compound; symmetry; system; functional; remark; result
the gas-phase reaction Zr(OMe)4(NCMe) → Zr(OMe)4 + MeCN; -; NCMe: acetonitrile; r2SCAN-D4//PBE0-D3(BJ); not checked against measurements; bond dissociation enthalpy at 298 K 29.0 kJ/mol
3C-SiC; F-43m; vacancy of Si next to interstitial H, 3C polytype, charge -1, spin 1, about C3v symmetry; r2SCAN on HSE06 geometries; "such values missed their lab check; not corrected for spin contamination"; "zero-field splitting D (spin-spin part only) 2003 MHz; size of the zero-field splitting E (spin-spin part only) 0.00 MHz"
gas-phase ion-pair formation e⁻ + Zn(NEt2) → Zn⁺ + NEt2⁻ + e⁻; -; -; ωB97M-V//ωB97X-D3(BJ); not checked against measurements; thermochemical threshold energy at 0 K 9.16 eV
the gas-phase addition Nb((CH3)3CN)(N(CH3)2)3 + SiH4 → NbH(SiH3NC(CH3)3)(N(CH3)2)3; -; -; transition-state theory with Eckart tunneling on PW6B95-D3(BJ)//ωB97X-D3(BJ); "not checked against measurements; may be far slower at low pressure"; "log10 of the rate constant in cm³ molecule⁻¹ s⁻¹ (100 °C, high-pressure limit) -22.0; log10 of the rate constant in cm³ molecule⁻¹ s⁻¹ (200 °C, high-pressure limit) -20.4; log10 of the rate constant in cm³ molecule⁻¹ s⁻¹ (300 °C, high-pressure limit) -19.2; log10 of the rate constant in cm³ molecule⁻¹ s⁻¹ (400 °C, high-pressure limit) -18.4"
AlMo₃; Pm3̄n; freestanding 0.75-nm-thick (111)-oriented thin film, 11 atomic layers, Al-terminated on both sides, T = 300 K, transport along [101̄]; RPBE on rescaled r2SCAN geometries; not checked against measurements; "ballistic conductance per width 2.20 G₀/nm; ballistic conductance per cross-sectional area 0.225 ×10¹⁵ S/m²; ratio to the bulk's ballistic conductance per area 0.460; ratio to the bulk's conductivity (at the same constant relaxation time) 0.114"
cubic BAs; F-43m; La on B's site; r2SCAN with HSE06 band edges; -; "highest stable charge 1 e; lowest stable charge 0.00 e"
Zr(NMe2)4 adsorbed on a free monolayer of MoS2, with one top S in 16 missing; -; coverage 0.72 per nm², intact; rev-vdW-DF2//r2SCAN+rVV10; "not checked against measurements; the gap nearly closes, so it's sensitive to the cell and method; a bond of the surface opens"; adsorption energy (negative if bound) -0.86 eV
calcium-doped Hf₀.₅Zr₀.₅O₂ in the polar Pca2_1 phase, Ca on 6.25% of cation sites with compensating V_O on 3.12% of O sites; -; (001)-oriented film, ε = -2% (biaxial), one Hf₁₅Zr₁₅Ca₂O₆₂ special quasirandom structure, monodomain, x1 along the long cell axis, x3 along P referenced to fluorite; PBEsol; not checked against measurements; "elastic constant C11 386 GPa; elastic constant C22 362 GPa; elastic constant C33 393 GPa; elastic constant C23 144 GPa; elastic constant C13 139 GPa; elastic constant C12 189 GPa"
LaCl₃ surface with (101̄0) orientation; -; reaction LaH3* → La vacancy + LaH3(g) at a top La atom (originally bonded to 8 Cl), cell area 1.96 nm²; HSE06-D3(BJ)//r2SCAN+rVV10; not checked against measurements; desorption energy of the etch product 5.59 eV
alpha-OSn; P4/nmm; Cᵢ; DD-RSH-CAM; this charge state isn't settled; "distance from the C atom to its nearest neighbour, O (charge +2) 1.26 Å; distance from the C atom to its nearest neighbour, Sn (charge -2) 2.07 Å"
the aqueous cleavage of the Si-N bond of Si(OH)3-NHSiH3 (a cluster model of silicon nitride) by F⁻ with NH4⁺; -; 3 further explicit waters, etchant at 1 mol/L, its parts already together, associative path; ωB97M-V/C-PCM//B3LYP-D4; this method missed its lab check; "Gibbs energy of the reactant complex relative to the separated reactants (25 °C) 4.7 kJ/mol; Gibbs energy of the first transition state relative to the separated reactants (Si-F forms, 25 °C) 39.6 kJ/mol; Gibbs energy of the first intermediate relative to the separated reactants (adduct, 25 °C) 17.8 kJ/mol; Gibbs energy of the second transition state relative to the separated reactants (H transfer, 25 °C) 39.8 kJ/mol; Gibbs energy of the second intermediate relative to the separated reactants (adduct, 25 °C) 14.9 kJ/mol; Gibbs energy of the product complex relative to the separated reactants (25 °C) -3.7 kJ/mol"
hydrogen-containing amorphous carbon (36 at.% H, cell formula C₉₆H₅₄); -; one HCl molecule; r2SCAN+rVV10; "not checked against measurements; the glass is a bond-switching model; for the intact gas, which may also react with the glass; in some cells a lower path may be missing"; "barrier to permeation (highest point of the easiest path through the glass, relative to the free gas, median over 5 cells) 2.20 eV; barrier to permeation with zero-point energy (highest point of the easiest path through the glass, relative to the free gas, median over 5 cells) 2.27 eV; barrier to diffusion (highest point of the easiest path through the glass, relative to the lowest site, median over 5 cells) 2.46 eV; barrier to diffusion with zero-point energy (highest point of the easiest path through the glass, relative to the lowest site, median over 5 cells) 2.49 eV"
amorphous 2:1:1 indium-gallium-zinc oxide; -; "O atom (bonded to 1 In, 1 Ga and 1 Zn; 2.86 Å from the defect) at an O vacancy (charge 0; the missing O was bonded to 2 Ga and 1 Zn; nearest metals Ga at 1.4 Å, Ga at 1.5 Å, Zn at 2.1 Å, Ga at 2.8 Å and Ga at 3.7 Å)"; HSE06 on r2SCAN geometries; "such values missed their lab check; a learned potential made the glass"; quadrupole coupling C_Q of ¹⁷O 4.43 MHz
gaseous Hf(tBu)Cl3; -; name: (tert-butyl)trichlorohafnium; ωB97X-D3(BJ); -; "Hf-C distance (center to ligand) 2.170 Å; Hf-Cl distance (center to ligand) 2.335 Å; C-Hf-Cl angle 105 degrees; Cl-Hf-Cl angle 113 degrees"
α-quartz GeO₂; -; Bᵢ; DD-RSH-CAM; "a lower state may be missing; this method missed its lab check"; "highest stable charge 3 e; lowest stable charge -1 e"
corundum (Al₂O₃); -; nearest-neighbor Hᵢ–F_O pair, charge -1, spin 1/2, about C1 symmetry, nucleus: F with 2 Al at 1.82 to 1.95 Å and 1 H at 2.00 Å, part of the defect, 2.87 Å from the atom with the most spin; r2SCAN on HSE06 geometries; this charge is never the stable one; net spin on the atom (in its Voronoi cell) 0.071 electrons